CuBe2GaTe4 (space group Pc) was studied in HSE06+D3, where its formation enthalpy equals -0.4 eV atom⁻¹. Within r²SCAN+rVV10, rhombohedral bismuth antimonide (space group R3m, No. 160) is found to have a formation enthalpy of 0.0 eV atom⁻¹. Within r²SCAN, trigonal NiTi4Te8 (space group P3m1, No. 156) is found to have a formation enthalpy of -0.7 eV atom⁻¹. Within r²SCAN+U, orthorhombic NiAlCrO4 (space group Imma, No. 74) is found to have a formation enthalpy of -2.4 eV atom⁻¹. SrCu16Be7SnSi7Te32 (space group P-42m) was studied in r²SCANh, where its formation enthalpy equals -0.3 eV atom⁻¹. Within r²SCAN, monoclinic Ge2SiO6 (space group P21/c, No. 14) is found to have a formation enthalpy of -2.2 eV atom⁻¹. Within r²SCAN, elpasolite Cs2KAlF6 (space group Fm-3m, No. 225) is found to have a formation enthalpy of -3.5 eV atom⁻¹. orthorhombic Sr3As4 (space group Fdd2, No. 43) was studied in r²SCAN+rVV10, where its formation enthalpy equals -1.2 eV atom⁻¹.